DFT (PBEsol) gives Ag1 Ga1 Y2 [P4/mmm, No. 123] a D(E) averaged from about 0.2 eV below to about 0.2 eV above E_F of 0.662 states/eV per atom, an average v_F of 3.438 10⁵ m/s, a VRH shear modulus G of 34.41 GPa, a Hill-averaged Young's modulus of 89.26 GPa, a stiffness matrix element C11 of 103.6 GPa and a stiffness matrix element C12 of 51.07 GPa. revPBE gives Ru (-0.8% biaxial strain in the (10-10) plane) a D(E) averaged from about 0.2 eV below to about 0.2 eV above E_F of 0.801 states/eV per atom and an average v_F of 6.771 10⁵ m/s. PBE+D3(BJ) predicts that Ag1 Cu2 Sn1 [Pm, No. 6] has a D(E) averaged from about 0.2 eV below to about 0.2 eV above E_F of 0.265 states/eV per atom. MS2 gives Cu1 Mn1 Pd2 [Fm-3m, No. 225] a D(E) averaged from about 0.2 eV below to about 0.2 eV above E_F of 0.225 states/eV per atom, a spin polarisation near the Fermi level of -1.54 % and a maximum spin magnetic moment on a single atom of 3.996 μ_B.